Calculated properties

| Compound | Symmetry | System | experiment | Method | Remark | Result |
|---|---|---|---|---|---|---|
| 21R-SiC | R3m | under uniaxial strain of +0.75% in the [0001] direction | unstrained SiC (phase not stated): electron mass = 0.6 m_e (mean value) | GFN1-xTB (tight binding) | - | effective mass of electrons 0.58 mₑ |
| Li2NbOsS6 | R-3 | - | - | MACE-MPA-0 (machine-learned potential) | - | softest optical mode frequency at q = 0 (negative if unstable) -93.68 1/cm |
| LaYCuO4 | Aem2 | +1.2% biaxial strain in the (010) plane | - | MACE-MPA-0 (machine-learned potential) | - | strain energy 2.619 meV/atom; half-trace of the in-plane stress tensor (compression negative) 2.586 GPa |
| SnGeSiTe6 | Cc | - | - | r²SCAN | - | average volume per atom 34.4 Å3/atom |
| rock-salt TiN | Fm-3m | under uniaxial strain of -1% in the [001] direction | - | MEAM (force field) | - | strain energy 1.875 meV/atom; axial stress under uniaxial loading (tensile positive) -6.402 GPa |
| CoAl2 | Cmcm | - | - | MACE-MPA-0 (machine-learned potential) | doubtful: it relaxed to a cell whose proportions differ from the given one's by over 8%; without LO-TO splitting | maximum zone-center phonon frequency (no LO-TO splitting) 441 1/cm |
| HfZrSi2O8 | I-4m2 | under uniaxial strain of -2.4% in the [100] direction | - | PET-MAD-S 1.6 (machine-learned potential) | - | strain energy 7.758 meV/atom; axial stress under uniaxial loading (tensile positive) -9.749 GPa |
| CdI2-type HfSe2 | - | under uniaxial strain of -0.8% in the [11-20] direction | unstrained HfSe2 (P-3m1): density = 7.46 g/cm³; unstrained HfSe2 (octahedral coordination, P-3m1): a = 3.748, c = 6.159 Å | PBE+D3(BJ) | - | lattice parameter a 3.710 Å; cell parameter along the c axis 6.088 Å; volumetric mass density 7.735 g/cm^3; average nearest-neighbour interatomic distance 2.662 Å; minimum first-shell distance around Hf 2.662 Å; distance from Hf to its farthest first-shell neighbor 2.668 Å |
| Zn4SnSiO8 | F-43m | applied [110]–[001] shear of +2.4% | - | r²SCAN | - | theoretical band-gap energy 2.04 eV |
| MnCo2NiAl4 | Pmmm | Pmmm ordering | - | revPBE | - | density of states N(E) averaged over approximately EF ± 0.4 eV 0.500 states/eV per atom; spin polarization near EF -27.40 %; maximum site-projected spin moment 1.303 Bohr magnetons |
| Ag5CuSn2 | Pm | - | - | MACE-MPA-0 (machine-learned potential) | - | arithmetic mean of the Voigt and Reuss shear moduli 17.99 GPa; Hill-averaged Young's modulus 49.63 GPa |
| In2NP | R-3m | - | - | PBEsol | - | density of states N(E) averaged over approximately EF ± 0.2 eV 0.282 states/eV per atom; mean Fermi velocity ⟨vF⟩ 7.010 10⁵ m/s |
| LaLuO3 | P3m1 | - | - | MACE-MPA-0 (machine-learned potential) | - | average volume per atom 14.7 Å3/atom |
| Ta2W2MoN5 | C2 | pressurized to 2 GPa | - | PBEsol | - | average volume per atom 10.2 Å3/atom |
| SnSiO3 | Amm2 | - | - | PBEsol | - | effective mass of electrons 0.46 mₑ |
| Zn6Se5Te | P3m1 | - | - | PBEsol | - | bulk elastic modulus 62 GPa |
| LiLaCdAs2 | Pmmm | at 5 GPa | - | PBEsol | doubtful | density of states N(E) averaged over approximately EF ± 0.2 eV 0.319 states/eV per atom |
| ordered GeS0.5Se0.5 | Pmn21 | +2.4% biaxial strain parallel to (010) | - | rev-vdW-DF2 | - | effective mass of electrons 0.27 mₑ |
| GaAl2P3 | P3m1 | fixed InAl2P3 cell | - | PBEsol | doubtful | effective mass of electrons 0.36 mₑ |
| HfTiMoN3 | P3m1 | - | - | PET-OMat-S (machine-learned potential) | - | E_form -1.25 eV atom⁻¹ |
| Mn2As | P4/nmm | - | ordered moment = 3.7 μB (Cu2Sb (C38) type, for Mn, 298 K, A site, neutron diffraction) | PBEsol | - | density of states N(E) averaged over approximately EF ± 0.2 eV 0.608 states/eV per atom; spin polarization near EF -30.31 %; maximum site-projected spin moment 2.897 Bohr magnetons |
| Ti2Pt2GeSi | R3m | +1% biaxial strain parallel to (11-20) | - | PBE0 | - | theoretical band-gap energy 2.26 eV |
| CrPCl | - | 2D slab | - | WC | - | theoretical band-gap energy 0.78 eV |
| TaW5N6 | P3m1 | - | - | MACE-MPA-0 (machine-learned potential) | - | elastic modulus C44 49.49 GPa; Poisson's ratio from the Hill-averaged bulk and shear moduli 0.375; polycrystalline longitudinal sound velocity 4.273 km/s; polycrystalline transverse sound velocity 1.910 km/s; θD from the mean sound velocity 280.9 K |